Simulation summary

ωB97M-V/SMD//B3LYP-D4 gives the second transition state in the aqueous cleavage of the Si-Si bond of Si(SiH3)(PH2)(OH)-SiH3 (a cluster model of silicon with phosphorus) by OH⁻ (3 further explicit waters, etchant at 1 mol/L, associative path; at this point: Si-Si breaks) a Wiberg index of the scissile Si–Si bond to the leaving group of 0.26, an IAO charge on the central Si atom of 1.10 e and a q_IAO(leaving Si) of -0.21 e.

ωB97M-V/SMD//B3LYP-D4 gives the first transition state in the aqueous cleavage of the Si-Si bond of Si(SiH3)(OH)F-SiH3 (a cluster model of silicon) by water (3 further explicit waters, in pure water, associative path; at this point: Si-O forms and 2 H transfers) a Wiberg index of the scissile Si–Si bond to the leaving group of 0.91, an IAO charge on the central Si atom of 1.15 e, a q_IAO(leaving Si) of 0.30 e and a Wiberg bond index of the forming Si–O bond of 0.49.

ωB97M-V/SMD//B3LYP-D4 predicts that the first transition state in the aqueous cleavage of the Si-Si bond of SiH(OSiH3)(SiH3)-SiH3 (a cluster model of silicon's native oxide) by OH⁻ (3 further explicit waters, etchant at 1 mol/L, associative path; at this point: Si-O forms and H transfer) has a Wiberg index of the scissile Si–Si bond to the leaving group of 0.96, an IAO charge on the central Si atom of 0.68 e, a q_IAO(leaving Si) of 0.36 e and a Wiberg bond index of the forming Si–O bond of 0.13.

ωB97M-V/SMD//B3LYP-D4 predicts that the second transition state in the aqueous oxidation of the Si-Si bond of Si(OH)3-SiH3 (a cluster model of silicon) by HO2⁻ (3 further explicit waters, etchant at 1 mol/L, multistep oxidation; at this point: Si-O forms, Si-Si breaks, O-O breaks and H transfer) has a Wiberg index of the scissile Si–Si bond to the leaving group of 0.61, an IAO charge on the central Si atom of 1.64 e and a q_IAO(leaving Si) of 0.22 e.

ωB97M-V/SMD//B3LYP-D4 predicts that the first transition state in the aqueous cleavage of the Si-Si bond of SiH2(OH)-SiH2CH3 (a cluster model of carbon-doped silicon) by HF (3 further explicit waters, etchant at 1 mol/L, associative path; at this point: Si-F forms and 2 H transfers) has a Wiberg index of the scissile Si–Si bond to the leaving group of 0.94, an IAO charge on the central Si atom of 0.86 e, a q_IAO(leaving Si) of 0.55 e and a Wiberg bond index of the forming Si–F bond of 0.29.

ωB97M-V/SMD//B3LYP-D4 predicts that the first transition state in the aqueous cleavage of the Si-Si bond of SiF-Si across the dimer of a nine-atom cage cut from Si(100) and capped with H (a cluster model of silicon) by HF2⁻ (3 further explicit waters, etchant at 1 mol/L, associative path; at this point: Si-F forms) has a Wiberg index of the scissile Si–Si bond to the leaving group of 0.93, an IAO charge on the central Si atom of 0.70 e, a q_IAO(leaving Si) of 0.03 e and a Wiberg bond index of the forming Si–F bond of 0.15.

ωB97M-V/SMD//B3LYP-D4 gives the first intermediate in the aqueous oxidation of the Si-Si bond of Si(OSiH3)(SiH3)2-SiH3 (a cluster model of silicon under its native oxide) by HO2⁻ (3 further explicit waters, etchant at 1 mol/L, multistep oxidation; at this point: with the bond whole) a Wiberg index of the scissile Si–Si bond to the leaving group of 0.93, an IAO charge on the central Si atom of 0.42 e and a q_IAO(leaving Si) of 0.52 e.

ωB97M-V/SMD//B3LYP-D4 gives the intermediate in the aqueous cleavage of the Si-Si bond of Si(OSiH3)(SiH3)2-SiH3 (a cluster model of silicon under its native oxide) by HF2⁻ (3 further explicit waters, etchant at 1 mol/L, direct path with no adduct; at this point: with the bond broken and a new group on the center) a Wiberg index of the scissile Si–Si bond to the leaving group of 0.03, an IAO charge on the central Si atom of 1.08 e, a q_IAO(leaving Si) of -0.24 e and a WBI of the newly formed Si–F bond of 0.58.